With revTPSS, we obtain for lead metatantalate (PbTa2O6) (P4/mmm, tetragonal) (remark: doubtful) a mean electron effective mass of 0.44 electron masses.
Calculations on MgAgAs-type TiPtGe with DFT-LDA yield a mean electron effective mass of 0.53 electron masses.
With mBJ, we obtain for InGeS3 (C2/m, monoclinic) (at p = 1.5 GPa) a mean electron effective mass of 0.37 electron masses.
Calculations on XeC2O4F2 (C2/m) (-1.5% biaxial strain in the (100) plane) with rVV10 yield a mean electron effective mass of 2.34 electron masses.
With HSE06+D3, we obtain for C2H6Zn (P21/c, monoclinic) (at p = 2 GPa) a mean electron effective mass of 1.39 electron masses.
Calculations on W4Se5Te3 (Cm, monoclinic) (+3.6% [010] uniaxial strain, lateral dimensions fixed) with rev-vdW-DF2 yield a mean electron effective mass of 0.53 electron masses.
Calculations on LiYbSe2 (R-3m, rhombohedral) with HSEsol yield a mean electron effective mass of 0.38 electron masses.
Calculations on C2H9N4O4As (Cc, monoclinic) (at the lattice parameters of C2H9N4O4P) with rVV10 yield a mean electron effective mass of 1.88 electron masses.
With rev-vdW-DF2, we obtain for CdSn2O2Br2 (C2/m) a mean electron effective mass of 0.48 electron masses.
Calculations on RbAlBiH (P3m1, trigonal) with DFT (r2SCAN) yield a mean electron effective mass of 0.08 electron masses.
With hybrid DFT (HSE06), we obtain for BaTl2Se2O8 (R-3m, rhombohedral) a mean electron effective mass of 0.89 electron masses.
Calculations on Cs4ZnCdSb2H2 (Pm, monoclinic) (ε_[001] = -0.5%, uniaxial) with DFT (PBEsol) yield a mean electron effective mass of 0.38 electron masses.
With DFT (PBEsol), we obtain for HfSi4C5 (R3m, rhombohedral) a mean electron effective mass of 0.46 electron masses.
Calculations on MgCd3Te4 (I-42m, tetragonal) (+1.5% isotropic strain within the (110) plane) with DFT (PBEsol) yield a mean electron effective mass of 0.09 electron masses.
Calculations on tetragonal bismuth ferrite (ε_[100] = +1.5%, uniaxial) with r2SCAN+rVV10 yield a mean electron effective mass of 0.34 electron masses.
Calculations on hexabromodisilane (SiBr3) (R-3, rhombohedral) with vdW-DF2 (remark: doubtful) yield a mean electron effective mass of 1.12 electron masses.
With hybrid DFT (HSE06), we obtain for Cu2MnTiS4 (Fmm2, orthorhombic) (at the lattice parameters of Cu2MnZrS4) a mean electron effective mass of 0.84 electron masses.
Calculations on C4H16Cl6N2Pt (Immm) (-0.8% uniaxial strain along [100]) with r2SCAN+D3(BJ) (remark: doubtful) yield a mean electron effective mass of 1.67 electron masses.
With DFT (PBEsol), we obtain for Ca4SbS2Cl (I4/mmm, tetragonal) (remark: doubtful) a mean electron effective mass of 0.40 electron masses.
With DFT (PBEsol), we obtain for yttrium tantalate (YTaO4) (P-4m2, tetragonal) (remark: doubtful) a mean electron effective mass of 0.65 electron masses.
Calculations on Cs2KRhF6 (Fm-3m, cubic) with MS2 yield a mean electron effective mass of 2.21 electron masses.
With optB88-vdW, we obtain for Ba2Cd2AsSbF2 (P4mm, tetragonal) a mean electron effective mass of 0.20 electron masses.
With AK13, we obtain for Zn2Al2S2Se3 (P-3m1, trigonal) a mean electron effective mass of 0.38 electron masses.
Calculations on CsK5As2 (P3m1, trigonal) with hybrid DFT (HSE06) yield a mean electron effective mass of 0.16 electron masses.
Calculations on C14H12Cl6Si2 (P-1, triclinic) (+1.5% isotropic strain within the (001) plane) with r2SCAN+D3(BJ) (remark: doubtful: two programs disagree under rVV10) yield a mean electron effective mass of 2.43 electron masses.
With DFT (PBEsol), we obtain for LuMgF5 (C2/c, monoclinic) a mean electron effective mass of 0.54 electron masses.
Calculations on Ge3SeTe2 (P-3m1, trigonal) with DFT (PBEsol) (remark: doubtful: the gap is so narrow that the bands may be inverted) yield a mean electron effective mass of 0.03 electron masses.
Calculations on C2H9N4O4P (Cc, monoclinic) (at p = 2 GPa) with HSE06+D3 (remark: doubtful) yield a mean electron effective mass of 3.45 electron masses.
Calculations on BeMg3S2Te2 (R3m, rhombohedral) with optB88-vdW yield a mean electron effective mass of 0.25 electron masses.
Calculations on SrMgYTaO6 (F-43m) with optB86b-vdW yield a mean electron effective mass of 0.87 electron masses.
With optB86b-vdW, we obtain for C18H8B2N4O4 (P-1) (at 1 GPa) (remark: doubtful) a mean electron effective mass of 2.31 electron masses.
Calculations on RbKZnTe (F-43m, cubic) (at the lattice parameters of RbKHgTe) with optB88-vdW yield a mean electron effective mass of 0.37 electron masses.